Simulation summary

PBEsol run on Fe6Si in R-3m finished: computed bandgap = 0.00 eV
r2SCAN run on B7NP6 in No. 160 (remark: doubtful) finished: conduction-band effective mass = 0.37 m_0